Task: estimate the a collision-limit estimate on ωB97M(2)//PBE0-D3(BJ) with Lindemann falloff result for the gas-phase reaction Al(N(CH3)2)I2 → Al(N(CH3)2)I + I (remark: not checked against measurements).
Answer: lg(k_upper / s⁻¹) at 300 °C, 100 Pa of N₂ -14.2